Calculated properties

Compound & Space group & System & Theory & Remark & Result & experiment \\
\hline
NiHf$_{2}$As & P2$_{1}$/m & - & r2SCAN & - & net magnetic moment 0.00 μB per atom & - \\
RhMnSi & Pnma & - & r2SCAN & - & formation energy -0.72 eV per atom & - \\
Na4WO5 & P-1 & (1-11) surface & r2SCAN & - & surface energy 0.60 J/m² & - \\
ErNa$_{3}$Br$_{6}$ & P2$_{1}$/c & - & r2SCAN+rVV10 & - & bulk modulus 22 GPa & - \\
LiMnAsO4 & Pnma & - & r2SCAN+U & - & formation energy -1.95 eV per atom & - \\
CsCl-type CuY & - & (210) facet & r2SCAN & - & surface energy 1.38 J/m² & - \\
Hf$_{6}$CN$_{2}$ & P$\bar{3}$1m & - & PBEsol & - & shear modulus 61 GPa; Young's modulus 163 GPa & - \\
InZn$_{2}$Th$_{2}$ & Cmmm & (041) facet & r2SCAN & - & surface energy 1.18 J/m² & - \\
Rh2O3(II)-type ferric oxide & Pbcn & - & r2SCAN+U & - & density 5.38 g/cm³; energy above competing phases 58 meV/atom & Fe2O3 (hematite, R-3c): density 5.27 g/cm³ (initial density before shock) \\
Zr$_{3}$Ca$_{5}$F$_{22}$ & P2$_{1}$2$_{1}$2 & - & r2SCAN & - & net magnetic moment 0.00 μB per atom & - \\
AgLi$_{3}$ & Fm$\bar{3}$m & - & r2SCAN & - & volume 16.7 Å³ per atom & - \\
W$_{12}$Al$_{7}$PtO$_{48}$ & P1 & - & r2SCAN & the magnetic order is undecided & net magnetic moment 0.01 μB per atom & - \\
Gd2MoO6 & C2/c & neutral Mo vacancy, Mo-rich & r2SCAN+U & - & formation energy 10.90 eV & - \\
Sn$_{5}$Ir$_{3}$La$_{2}$ & Ibam & (101) facet & r2SCAN & on (101), O next to La, H to Ir and La & barrier to splitting adsorbed H2O in r2SCAN 0.61 eV; energy of H2O's fragments side by side in r2SCAN -0.80 eV; transition-state energy for splitting H2O in r2SCAN -0.206 eV & - \\
L12 ScAl3 & Pm-3m & interstitial S & r2SCAN & with the framework broken & binding energy of one added S atom -2.07 eV & - \\
Ca2Ir2O7 & Fd-3m & (110) surface & r2SCAN+rVV10 & - & surface energy 1.66 J/m² & - \\
Ti$_{16}$C & P$\bar{3}$m1 & no spin & r2SCAN & - & volume 16.7 Å³ per atom & - \\
Dy$_{2}$CaTe$_{4}$ & P2/m & (111) facet & HSE06, as a correction to r2SCAN & 4f levels left out & electron affinity by HSE06 3.95 eV; ionisation energy by HSE06 at the most stable face 5.17 eV & - \\
IrPSe & P2$_{1}$3 & - & r2SCAN & - & volume 16.5 Å³ per atom & - \\
CdMg$_{3}$O$_{4}$ & P$\bar{4}$3m & - & r2SCAN+rVV10 & - & shear modulus 39 GPa; Young's modulus 105 GPa & - \\
Sc$_{2}$Te$_{3}$ (scandium(III) telluride) & Fddd & - & r2SCAN & - & net magnetic moment 0.00 μB per atom & - \\
two-layer pseudowollastonite (calcium metasilicate) & - & - & r2SCAN+rVV10, with faces that a learned potential relaxed and DFT didn't & - & formation energy of a 5 nm particle, from slabs that a learned potential relaxed and DFT didn't -3.190 eV per atom & - \\
NbThGe$_{2}$ & Pnma & (012) facet & r2SCAN+rVV10 & - & surface energy 1.59 J/m² & - \\
In$_{5}$As$_{3}$Se$_{3}$ & Cm & (22$\bar{1}$) facet & r2SCAN+rVV10 & - & surface energy 0.68 J/m² & - \\